First-principles data

- amorphous In-Ga-Zn oxide (In:Ga:Zn = 1:1:4), O atom (of a hydroxyl; neighbours Ga at 1.90 Å (which has 4 O), Zn at 2.04 Å (4 O); H at 0.981 Å; 0.98 Å from the defect) at interstitial H (charge +1; as a hydroxyl; nearest metals Ga at 2.4 Å, Zn at 2.6 Å, In at 2.6 Å, Ga at 3.1 Å and Ga at 3.5 Å): r²SCAN (remark: such values missed their lab check; a learned potential made the glass) electric quadrupole coupling constant C_Q of the O-17 nucleus -5.50 MHz, electric-field-gradient (EFG) asymmetry η 0.82
- a-InGaZnO (In:Ga:Zn = 3:1:1), O atom (bonded to 2 In and 1 Ga at 1.88 to 2.16 Å), pristine, quenched model 4: r²SCAN (remark: such values missed their lab check; a learned potential made the glass) electric quadrupole coupling constant C_Q of the O-17 nucleus -3.85 MHz, electric-field-gradient (EFG) asymmetry η 0.82